Rb2FeTe3O12 [No. 166] by r²SCAN → spacing between the uppermost valence band and the next one of like spin 0.68 eV
Ti3Co2Ga [No. 123] by r²SCAN → magnitude of CQ(Ga) 13.5 MHz, highest nuclear quadrupole resonance frequency of gallium 6.76 MHz
NaCa2YBr8 [No. 10] by r2SCAN+rVV10 → CBM effective mass 3.20 m_0
RbLiSeO3·2H2O [P1] by r²SCAN → distance between the nearest hydrogen and oxygen atoms 0.99 Å, distance between the nearest selenium and oxygen atoms 1.70 Å, distance between the nearest lithium and oxygen atoms 1.91 Å, distance between the nearest rubidium and oxygen atoms 2.99 Å
Ag4Sn2Te5 [R-3m] by r2SCAN+rVV10 → abs. cross section per particle volume (small sphere in water, 400–700 nm) 12 μm²/μm³, abs. cross section per particle volume (small sphere in water, 700–1350 nm) 5.4 μm²/μm³
Nb2Ru3Ga [No. 123] by r²SCAN → stiffness coefficient c11 296 GPa, stiffness coefficient c12 221 GPa, stiffness coefficient c13 190 GPa, stiffness coefficient c33 367 GPa, stiffness coefficient c44 88.6 GPa, stiffness coefficient c66 111 GPa
AuGaSe2 [P42/m] by r2SCAN with spin–orbit coupling → r2SCAN gap with SOC 2.09 eV
HfFeIr4Zn2 [No. 123] by r²SCAN → modulus of rigidity (G) 104 GPa, modulus of elasticity 272 GPa, Poisson ratio (ν) 0.31, volumetric mass density 16.3 g/cm3, B 239 GPa, A^U 0.59
YHfPd2 [No. 123] by r²SCAN → lightness in the CIE L*a*b* color space 73, CIELAB red-green coordinate a* 6, yellowness (b*) 15, CIE 1976 a,b chroma 16
Sc4Ag3 [No. 139] by r²SCAN → ΔHf -0.19 eV per atom
Sr(PF6)F [No. 2] by GW (G0W0 from r2SCAN) → theoretical minimum direct band gap 11.96 eV, Z factor at the valence band edge 0.82, quasiparticle weight at the conduction band minimum 0.90, theoretical E_gap with SO coupling 11.96 eV, theoretical SOC-corrected minimum direct gap 11.96 eV
LiNd4AgO8 [Cmmm] by r²SCAN → mean atomic volume 14.0 Å³ per atom